First-principles data

formula  symmetry  case  theory  remark  mean nearest-neighbour distance [Å]  minimum first-shell distance around Mn [Å]  distance from Mn to its farthest first-shell neighbor [Å]
Mn2Fe2Pd3  Imm2  +4.5% shear strain between [100] and [010]  DFT (PBEsol)  doubtful  2.482  2.372  2.978